DFT results

Calculations on hexagonal Hf2Fe3Co (P63/mmc) with r2SCAN yield a density of 11.22 g/cm³, an energy above competing phases of 28 meV/atom, a cohesive energy of 5.50 eV/atom and a states at Fermi level of 0.59 per eV per atom.
With r2SCAN, we obtain for Ta8Os (R-3) a density of 17.30 g/cm³, an energy above competing phases of 12 meV/atom, a cohesive energy of 8.13 eV/atom and a states at Fermi level of 0.96 per eV per atom.
With r2SCAN, we obtain for hexagonal YFe2Al (P63/mmc) a density of 5.71 g/cm³, an energy above competing phases of 50 meV/atom, a cohesive energy of 4.45 eV/atom and a states at Fermi level of 0.74 per eV per atom.
With r2SCAN, we obtain for triclinic TiNbSbO6 (P-1) a density of 5.37 g/cm³, an energy above competing phases of 7 meV/atom and a cohesive energy of 6.05 eV/atom.
Calculations on monoclinic Tl2F3 (C2/m) with r2SCAN yield a density of 7.80 g/cm³, an energy above competing phases of 59 meV/atom and a cohesive energy of 3.28 eV/atom.
With rev-vdW-DF2, we obtain for hexagonal AlTe (P63/mmc) a density of 4.09 g/cm³ and an energy above competing phases of -13 meV/atom.
Calculations on monoclinic Rh4GeSb3 (Pm) with r²SCAN+rVV10 yield a density of 10.04 g/cm³, an energy above competing phases of 11 meV/atom, a cohesive energy of 5.01 eV/atom and a states at Fermi level of 0.36 per eV per atom.
Measurements on NbN (NaCl type, Fm-3m) find a cohesive energy of 7.49 eV per atom. Measurements on NbN (δ, cubic, Fm-3m) find a density of 8.3 g/cm³. With r2SCAN, we obtain for WC-type NbN a density of 8.17 g/cm³, an energy above competing phases of 7 meV/atom, a cohesive energy of 6.93 eV/atom and a states at Fermi level of 0.08 per eV per atom.
Calculations on cubic Sc4NiCu (F-43m) with r2SCAN yield a density of 4.41 g/cm³, an energy above competing phases of 12 meV/atom, a cohesive energy of 4.36 eV/atom and a states at Fermi level of 0.94 per eV per atom.
With r2SCAN, we obtain for NbW7 (P4/mmm) a density of 17.77 g/cm³, an energy above competing phases of 2 meV/atom, a cohesive energy of 7.81 eV/atom and a states at Fermi level of 0.32 per eV per atom.
Calculations on hexagonal AuInO2 (P63/mmc) with r2SCAN yield a density of 9.68 g/cm³, an energy above competing phases of 26 meV/atom and a cohesive energy of 4.05 eV/atom.
Calculations on Na8Tl7Ni8GaF48 (P312) with HSE06 yield a density of 5.01 g/cm³ and an energy above competing phases of 15 meV/atom.
Calculations on orthorhombic Ba2ZnAs2 (Ibam) with r2SCAN yield a density of 5.29 g/cm³, an energy above competing phases of -64 meV/atom and a cohesive energy of 3.42 eV/atom.
In experiments on ZrSnF6 (phase not stated), the density is 4.21 g/cm³ (298 K). With r2SCAN, we obtain for monoclinic ZrSnF6 (P2/c) a density of 4.83 g/cm³, an energy above competing phases of -7 meV/atom and a cohesive energy of 5.19 eV/atom.
As measured, Ta2B (C16, tetragonal, I4/mcm) has a density of 15.18 g/cm³ (calculated from the unit cell). With r2SCAN, we obtain for tetragonal Ta2B (I4/m) a density of 15.20 g/cm³, a cohesive energy of 7.96 eV/atom and a states at Fermi level of 0.449 per eV per atom.
With r2SCAN, we obtain for tetragonal MgPd14Pt (P4/mmm) a density of 11.82 g/cm³, an energy above competing phases of 9 meV/atom, a cohesive energy of 4.19 eV/atom and a states at Fermi level of 1.22 per eV per atom.
Calculations on tetragonal Nb2W3Mo2 (I4/mmm) with r2SCAN yield a density of 13.48 g/cm³, an energy above competing phases of 20 meV/atom, a cohesive energy of 6.94 eV/atom and a states at Fermi level of 0.46 per eV per atom.
Calculations on cubic In8BiAs7 (F-43m) with PBEsol yield a density of 5.85 g/cm³, an energy above competing phases of 31 meV/atom and a states at Fermi level of 0.01 per eV per atom.
Calculations on cubic LiIrZn2 (Fm-3m) with r2SCAN yield a density of 10.26 g/cm³, an energy above competing phases of -43 meV/atom, a cohesive energy of 3.28 eV/atom and a states at Fermi level of 0.26 per eV per atom.
Calculations on triclinic Ni2Ir13 (P-1) with r2SCAN yield a density of 20.99 g/cm³, an energy above competing phases of 18 meV/atom, a cohesive energy of 6.78 eV/atom and a states at Fermi level of 0.97 per eV per atom.
With r2SCAN, we obtain for monoclinic Na2Ni2B12O21 (C2/c) a density of 2.89 g/cm³, an energy above competing phases of -14 meV/atom and a cohesive energy of 6.36 eV/atom.
With r2SCAN, we obtain for tetragonal Y2PbO (I-42d) a density of 6.96 g/cm³, an energy above competing phases of 236 meV/atom and a cohesive energy of 5.30 eV/atom.
With r2SCAN, we obtain for TbOs2Si2 (I4/mmm) a density of 11.84 g/cm³, an energy above competing phases of -119 meV/atom and a states at Fermi level of 0.50 per eV per atom.
Calculations on cubic KNa2Bi (Fm-3m) with r2SCAN yield a density of 4.02 g/cm³, an energy above competing phases of -7 meV/atom and a cohesive energy of 1.85 eV/atom.